DFT results

KLuCu$_{3}$Ni$_{3}$(P$_{2}$O$_{7}$)$_{4}$ (P2, #3) by r2SCAN+U => atomic volume 11.2 Å^3/atom
ScSnS$_{2}$Br (Pnma, #62) by derived from HSE06, and from the study of doping limits (r2SCAN+rVV10, against HSE06's band edges) => width of the Fermi-level window between the doping limits 1.36 eV
(52-70)-oriented Zn$_{12}$TiS$_{13}$ surface (R3, #146) by the study of adsorption in HSE06 (starting from r2SCAN's structures) (remark: on one of two sides that nearly tie) => H adsorption energy (HSE06) -0.13 eV
CaSnTe$_{2}$ (Cmcm, #63) by r2SCAN+rVV10 => net magnetic moment μ 0.00 μ_B/atom
Pd$_{3}$Pt$_{3}$SiBi$_{2}$ (P-62m, #189) by DFT-LDA => net magnetic moment μ 0.00 μ_B/atom
Ga$_{38}$As$_{33}$ (P31m, #157) by r2SCAN+rVV10 (remark: the magnetic order is undecided) => max. atomic moment 0.08 Bohr magnetons, saturation magnetization 0.02 T, absolute spin polarisation at the Fermi level 37 %
Sc$_{2}$Rh$_{3}$Ga$_{9}$ (C2/c, #15) by r2SCAN meta-GGA => mass density 7.74 g/cc, energy relative to competing phases -37 meV per atom, E$_{coh}$ 4.27 eV atom⁻¹, electronic DOS g(E$_{F}$) 0.31 per eV per atom
BeSiAs2 (Pca21), interstitial H by r2SCAN+rVV10, against HSE06's band edges => depth of the deepest CTL from the closest band edge 0.62 eV, donor transition level below the conduction band minimum 1.05 eV, acceptor ionisation energy (E$_{A}$ − E$_{V}$) 0.62 eV, formation energy of H_i⁺ at the VBM 1.44 eV
double perovskite Sr$_{2}$ScTaO$_{6}$ (P2$_{1}$/c, #14) by r2SCAN meta-GGA => G-modulus 91 GPa, Young's modulus E 231 GPa
Zn$_{2}$SnGeN$_{4}$ (Pmn2$_{1}$, #31) by r2SCAN meta-GGA => ΔE$_{f}$ -0.20 eV atom⁻¹
NiBeP (F-43m, #216) by r2SCAN meta-GGA => net magnetic moment μ 0.00 μ_B/atom
IrZn (P-6m2, #187) by DFT (PBEsol) => G-modulus 110 GPa, Young's modulus E 287 GPa